Simulation summary

compound, system, theory, remark, log10 of the zero-point-corrected reverse rate per second (at 125 °C), log10 of the zero-point-corrected reverse rate per second (at 400 °C)
an N dangling bond (backed by two Si and one Ga) near the interface of Si3N4 on the polar faces of GaN, "1.5 Å into the amorphous Si3N4 from interface 1, the Ga face, (0001), of GaN against Si3N4, total charge 0, reaction: N• + H2 → N-H + H", r2SCAN+rVV10 + transition-state theory with a kT/h prefactor, "one path at one site in one model; the released atom ends up bonded, not free; not checked against measurements", -7.7, 0.9
threefold-coordinated Si atom bonded to two Ge and one O close to the interface between a HfO2/SiO2 bilayer and Si0.75Ge0.25(001) epitaxially strained to Si, "0.4 Å into the Si0.75Ge0.25 from interface 4, the lower (001) face of Si0.75Ge0.25 against SiO2, total charge -1, reaction: Si-H → bare Si + H in a nearby bond", HSE06 + transition-state theory with a kT/h prefactor, one path at one site in one model; the bonds that change differ from those named; this method missed its lab check, 6.1, 9.1
regular Ge-Ge bond near the GeO2/Ge(001) interface, "1.1 Å into the Ge from interface 1, total charge 0, reaction: Ge-Ge + H2 → Ge-H + H-Ge", HSE06 + transition-state theory with a kT/h prefactor, one path at one site in one model; not checked against measurements, -6.2, 1.8
near-interface oxygen vacancy in a-Al2O3/a-InGaZn4O7, "2.6 Å into the amorphous InGaZn4O7 from interface 2, total charge +2, reaction: H in the O vacancy + H on a nearby anion → the vacancy + H2", HISS + transition-state theory with a kT/h prefactor, one path at one site in one model; not checked against measurements, 7.5, 9.9
an O vacancy near the interface of SiO2 on Si0.75Ge0.25(001) strained to Si, "0.9 Å into the Si0.75Ge0.25 from interface 1, total charge 0, reaction: Si-Si + H2 → Si-H + H-Si", r2SCAN+rVV10 + transition-state theory with a kT/h prefactor, one path at one site in one model; not checked against measurements, -11.5, -1.3
near-interface O vacancy in a-Al2O3/β-Ga2O3(-201), "1.1 Å into the amorphous Al2O3 from interface 1, total charge +2, reaction: H in the O vacancy + H on a nearby anion → the vacancy + H2", HSE06 + transition-state theory with a kT/h prefactor, one path at one site in one model; the products have a lower arrangement; not checked against measurements, 10.0, 11.4
near-interface oxygen vacancy in a-Al2O3/a-InGa3Zn2O8, "1.7 Å into the amorphous InGa3Zn2O8 from interface 2, total charge +1, reaction: H in the O vacancy → the vacancy + H on a nearby anion", r2SCAN + transition-state theory with a kT/h prefactor, one path at one site in one model; an end point may not be fully relaxed; the path dips below its end; not checked against measurements, -3.4, 3.5
an O vacancy near the interface of Al2O3 on cation-terminated In0.5Ga0.5As(001), "0.1 Å into the In0.5Ga0.5As from interface 1, the upper cation-terminated (001) face of In0.5Ga0.5As against Al2O3, total charge 0, reaction: the O vacancy + H2 → 2 H on its cations", r2SCAN + transition-state theory with a kT/h prefactor, one path at one site in one model; an end point may not be fully relaxed; the path dips below its end; not checked against measurements, 3.4, 7.5
near-interface oxygen vacancy in a-HfO2/a-InGaZnO4, "2.0 Å into the amorphous InGaZnO4 from interface 2, total charge +1, reaction: H in the O vacancy → the vacancy + H on a nearby anion", HISS + transition-state theory with a kT/h prefactor, one path at one site in one model; not checked against measurements, -5.2, 2.4
regular Si-N bond near the interface of Si3N4 on Si(001), "0.5 Å into the Si from interface 1, total charge 0, reaction: Si-N + H2O → Si-OH + H-N", RPBE + transition-state theory with a kT/h prefactor, one path at one site in one model; not checked against measurements, 6.2, 9.2
an O vacancy near the interface of amorphous HfO2 on amorphous SiO2, "5.5 Å into the amorphous HfO2 from interface 1, total charge +2, reaction: H in the O vacancy + H on a nearby anion → the vacancy + H2", HISS + transition-state theory with a kT/h prefactor, one path at one site in one model; the products have a lower arrangement; not checked against measurements, 8.5, 10.5
near-interface oxygen vacancy in a-Al2O3/a-In3GaZn2O8, "1.4 Å into the amorphous Al2O3 from interface 2, total charge 0, reaction: the O vacancy + H2 → 2 H on its cations", r2SCAN+rVV10 + transition-state theory with a kT/h prefactor, one path at one site in one model; not checked against measurements, -14.7, -3.2
a Si dangling bond (backed by three N) near the interface of Si3N4 on the polar faces of Al0.25Ga0.75N, "5.1 Å into the amorphous Si3N4 from interface 2, the N face, (000-1), of Al0.25Ga0.75N against Si3N4, total charge 0, reaction: Si-H + H′2 → Si-H′ + HH′", HSE06 + transition-state theory with a kT/h prefactor, one path at one site in one model; the products have a lower arrangement; not checked against measurements, 5.9, 9.0
Si4O5N2 on Si(001), "Si dangling bond (backed by three Si, a centre of the Pb family) near the interface, 0.9 Å into the Si from interface 1, total charge 0, reaction: Si-H + HF → Si-F + H2", HISS + transition-state theory with a kT/h prefactor, one path at one site in one model; not checked against measurements, -13.4, -2.4
Si2N2O/Si(001) interface with a nearby nitrogen vacancy, "4.3 Å into the amorphous Si2N2O from interface 1, total charge +1, reaction: among the atoms of the N vacancy + H2, a step that breaks Si-Si and H-H and forms N-Si, Si-H, Si-H and Si-H", HSE06 + transition-state theory with a kT/h prefactor, one path at one site in one model; a more direct path may be much lower; the H2 is bound to the site; not checked against measurements, 0.4, 5.8
V_O near an interface of Hf0.5Zr0.5O2/SiO2/Si(001), "0.1 Å into the amorphous Hf0.5Zr0.5O2 from interface 2, the first interface of SiO2 with Hf0.5Zr0.5O2, total charge 0, reaction: the O vacancy + H2 → 2 H on its cations", RPBE + transition-state theory with a kT/h prefactor, one path at one site in one model; not checked against measurements, -5.5, 2.3